## HgTe in F-43m
DFT-PBEsol results
E − E(P3221): -44.90 meV/atom

## beta-quartz SiO2
PBE+D3 results
remark: doubtful: it includes the strain energy of another functional's geometry
E − E(P3221): 28.75 meV/atom

## Te in C2/m
DFT (LDA) results
remark: doubtful: it includes the strain energy of another functional's geometry
E − E(P3221): 17.93 meV/atom

## Se in C2/m
r²SCAN+D4 results
E − E(P3221): 199.2 meV/atom

## beta-HgS in F-43m
PBE+D3(BJ) results
E − E(P3221): 22.80 meV/atom